Calculated properties

* CaRu6P4 (space group P-6m2): r2SCAN formation energy -0.71 eV per atom